At the r2SCAN level, cubic CoNiAlSi in #216 shows an energy of formation of -0.5 eV/atom. At the r2SCANh level, TlAgZn14S16 in P3m1 shows an energy of formation of -0.9 eV/atom. According to r2SCAN, TiO(SO4) in Pnma has an energy of formation of -2.2 eV/atom. In the lab, TiO(SO4) (phase not stated) shows a formation enthalpy of -1637 kJ/mol (298 K). At the r2SCAN+D4 level, orthorhombic Hf<sub>2</sub>GeTe<sub>2</sub> in #62 shows an energy of formation of -0.6 eV/atom. At the r2SCAN+rVV10 level, rhombohedral Hf<sub>23</sub>N<sub>24</sub> in #166 shows an energy of formation of -2.0 eV/atom. According to r2SCAN, Heusler InAg2Sm has an energy of formation of -0.4 eV/atom. At the r2SCAN level, rhombohedral Zr<sub>3</sub>Ta<sub>2</sub>N<sub>6</sub> in #166 shows an energy of formation of -1.4 eV/atom. According to r2SCAN, monoclinic LiCaAlN<sub>2</sub> in #14 has an energy of formation of -1.2 eV/atom. According to LDA, hexagonal Zr<sub>5</sub>Sn<sub>4</sub> in #193 has an energy of formation of -0.7 eV/atom. According to r2SCAN, orthorhombic BaSrCa<sub>5</sub>Bi<sub>2</sub>SiO<sub>6</sub> in #63 has an energy of formation of -2.6 eV/atom. According to r2SCAN, monoclinic Mg<sub>3</sub>Zn<sub>5</sub>Pt<sub>4</sub>O<sub>16</sub> in #8 has an energy of formation of -1.5 eV/atom. According to r2SCAN+rVV10, RbKCuTaSe4 in F222 has an energy of formation of -1.1 eV/atom. At the r2SCAN level, triclinic Ba<sub>3</sub>CaSn<sub>2</sub>RuO<sub>10</sub> in #2 shows an energy of formation of -2.4 eV/atom. At the r2SCAN level, orthorhombic ScZrFe<sub>2</sub>GeSi in #51 shows an energy of formation of -0.6 eV/atom. At the r2SCAN level, cubic Zn<sub>4</sub>Ge<sub>5</sub>P<sub>6</sub>Te in #216 shows an energy of formation of -0.2 eV/atom. At the r2SCAN+rVV10 level, hexagonal La<sub>3</sub>InC<sub>24</sub> in #187 shows an energy of formation of -0.1 eV/atom.